According to r2SCAN, a selenium–rhenium defect pair (SeS–ReMo) in 2H-molybdenum disulfide (2H polytype, at the measured lattice, charge +1, atom: Re with 5 S at 2.38 Å and 1 Se at 2.50 Å, part of the defect) has a ground-state Bader charge of Re of 0.86 e.